Calculated properties

amorphous SiO2 with 4.1 OH per nm², Si(NCO)4 adsorbed, 1.45 nm² cell by optB88-vdW//r2SCAN+rVV10 (remark: not checked against measurements; one patch of a glass that a learned potential made; the reference surface relaxed to a lower form; the slab has a lower form) => molecular adsorption energy, E(surface + molecule) − E(surface) − E(molecule) -1.31 eV